DFT results

the gas-phase dissociation BEtCl2 → BEtCl + Cl was studied in B2GP-PLYP-D3(BJ)//ωB97X-D3(BJ) (remark: not checked against measurements), where its bond cleavage energy at 0 K equals 5.15 eV.
Within PBE0-D3(BJ)//ωB97X-D3(BJ), the gas-phase dissociation Co(iPr-amd) → Co + iPr-amd (iPr-amd: N,N'-diisopropylacetamidinato) (remark: not checked against measurements) is found to have a bond cleavage energy at 0 K of 2.99 eV.
the dissociation of SiF₂(OSiH₃) into SiF(OSiH₃) and F in the gas phase was studied in CCSD(T)//ωB97X-D3(BJ) (remark: not checked against measurements), where its bond cleavage energy at 0 K equals 4.56 eV.
SiCl(NH₂) → SiCl + NH₂ (gas phase) was studied in PBE0-D3(BJ)//ωB97X-D3(BJ) (remark: not checked against measurements), where its bond cleavage energy at 0 K equals 4.38 eV.
the gas-phase dissociation GaMe2(OH2) → GaMe(OH2) + CH3 was studied in PBE0-D3(BJ)//ωB97X-D3(BJ) (remark: not checked against measurements), where its bond cleavage energy at 0 K equals 1.54 eV.
SeH(NH₂) → SeH + NH₂ (gas phase) was studied in r²SCAN-D4//ωB97X-D3(BJ) (remark: not checked against measurements), where its bond cleavage energy at 0 K equals 2.20 eV.
the gas-phase dissociation SiMe3(NHMe) → SiMe3 + NHMe was studied in ωB97M-V//ωB97X-D3(BJ) (remark: not checked against measurements), where its bond cleavage energy at 0 K equals 4.41 eV.
the gas-phase dissociation Ge(iPr)Cl3 → GeCl3 + iPr was studied in PBE0-D3(BJ)//ωB97X-D3(BJ) (remark: not checked against measurements), where its bond cleavage energy at 0 K equals 3.01 eV.
Within B2GP-PLYP-D3(BJ)//ωB97X-D3(BJ), the reaction PtS(g) → Pt(g) + S(g) (remark: not checked against measurements; includes a large, rough spin-orbit shift; a ground state's spin is unsure) is found to have a bond cleavage energy at 0 K of 4.12 eV.
the loss of one Ru atom from Ru(OAc) to give OAc in the gas phase was studied in r²SCAN-D4//ωB97X-D3(BJ) (remark: not checked against measurements; an atom's spin-orbit lowering may be too small), where its bond cleavage energy at 0 K equals 3.33 eV.
Rh(SiH₃)(CO)₄ → Rh(SiH₃)(CO)₃ + CO (gas phase) was studied in ωB97M-V//ωB97X-D3(BJ) (remark: not checked against measurements), where its bond cleavage energy at 0 K equals 0.66 eV.
Within ωB97M-V//ωB97X-D3(BJ), the dissociation of MgF(OH) into Mg(OH) and F in the gas phase (remark: not checked against measurements) is found to have a bond cleavage energy at 0 K of 6.07 eV.
Within B2GP-PLYP-D3(BJ)//ωB97X-D3(BJ), Pt(CO)₂(NH₃) → Pt(CO)(NH₃) + CO (gas phase) (remark: not checked against measurements) is found to have a bond cleavage energy at 0 K of 0.66 eV.
the gas-phase dissociation Zn(NMe2)2 → Zn(NMe2) + NMe2 was studied in B2GP-PLYP-D3(BJ)//ωB97X-D3(BJ) (remark: not checked against measurements), where its bond cleavage energy at 0 K equals 2.98 eV.
Within B2GP-PLYP-D3(BJ)//ωB97X-D3(BJ), the dissociation of Ta(SiH₃)F₄ into Ta(SiH₃)F₃ and F in the gas phase (remark: not checked against measurements) is found to have a bond cleavage energy at 0 K of 6.03 eV.
the dissociation of gaseous B₂(OH)₄ into two B(OH)₂ fragments (parent molecule: tetrahydroxydiboron) was studied in r²SCAN-D4//ωB97X-D3(BJ) (remark: not checked against measurements), where its bond cleavage energy at 0 K equals 4.02 eV.
Within r²SCAN-D4//ωB97X-D3(BJ), the gas-phase dissociation GeCl2(OEt) → GeCl2 + OEt (remark: not checked against measurements; a structure keeps a stray imaginary mode) is found to have a bond cleavage energy at 0 K of 1.69 eV.
the gas-phase dissociation Hf(NH2)3(NMe2) → Hf(NH2)2(NMe2) + NH2 was studied in PBE0-D3(BJ)//ωB97X-D3(BJ) (remark: not checked against measurements), where its bond cleavage energy at 0 K equals 4.40 eV.
the gas-phase dissociation GeMeCl2 → GeMeCl + Cl was studied in ωB97M-V//ωB97X-D3(BJ) (remark: not checked against measurements), where its bond cleavage energy at 0 K equals 2.57 eV.
Within CCSD(T)//ωB97X-D3(BJ), the gas-phase dissociation Si(OMe)3 → Si(OMe)2 + OCH3 (remark: not checked against measurements) is found to have a bond cleavage energy at 0 K of 2.84 eV.
Within ωB97M-V//ωB97X-D3(BJ), the gas-phase dissociation MoMe3 → MoMe2 + CH3 (remark: not checked against measurements) is found to have a bond cleavage energy at 0 K of 2.51 eV.
the dissociation of SnFBr₂ into SnBr₂ and F in the gas phase was studied in ωB97M-V//ωB97X-D3(BJ) (remark: not checked against measurements), where its bond cleavage energy at 0 K equals 3.00 eV.
the dissociation of CClBr into CBr and Cl in the gas phase was studied in PBE0-D3(BJ)//ωB97X-D3(BJ) (remark: not checked against measurements), where its bond cleavage energy at 0 K equals 3.43 eV.
Within r²SCAN-D4//ωB97X-D3(BJ), the gas-phase dissociation CoCp(C2H4)2 → CoCp(C2H4) + C2H4 (remark: not checked against measurements; the double hybrid and the other functionals disagree) is found to have a bond cleavage energy at 0 K of 1.06 eV.
Within B2GP-PLYP-D3(BJ)//ωB97X-D3(BJ), the gas-phase dissociation nPrNH2 → CH3CH2CHNH2 + H (parent molecule: propylamine) (remark: not checked against measurements) is found to have a bond cleavage energy at 0 K of 3.77 eV.
Within PBE0-D3(BJ)//ωB97X-D3(BJ), the gas-phase dissociation Rh(EtCp)(cod) → Rh(EtCp) + cod (cod: 1,5-cyclooctadiene) (remark: not checked against measurements) is found to have a bond cleavage energy at 0 K of 3.69 eV.
Within CCSD(T)//ωB97X-D3(BJ), the gas-phase dissociation Al2Me6 → AlMe3 + AlMe3 (remark: not checked against measurements) is found to have a bond cleavage energy at 0 K of 0.84 eV.
WCl₄(OH) → WCl₄ + OH (gas phase) was studied in B2GP-PLYP-D3(BJ)//ωB97X-D3(BJ) (remark: not checked against measurements), where its bond cleavage energy at 0 K equals 3.60 eV.
Within r²SCAN-D4//ωB97X-D3(BJ), the loss of one As atom from As(NH₂) to give NH₂ in the gas phase (remark: not checked against measurements; a ground state's spin is unsure) is found to have a bond cleavage energy at 0 K of 2.60 eV.
the gas-phase dissociation Fe(PF3) → Fe + PF3 was studied in B2GP-PLYP-D3(BJ)//ωB97X-D3(BJ) (remark: not checked against measurements; a ground state's spin is unsure), where its bond cleavage energy at 0 K equals 0.09 eV.
the gas-phase dissociation Mn(CO) → Mn + CO was studied in r²SCAN-D4//ωB97X-D3(BJ) (remark: not checked against measurements), where its bond cleavage energy at 0 K equals 0.00 eV.
the gas-phase dissociation Fe(C4H6) → Fe + 1,3-C4H6 (ligand: butadiene) was studied in PBE0-D3(BJ)//ωB97X-D3(BJ) (remark: not checked against measurements), where its bond cleavage energy at 0 K equals 1.18 eV.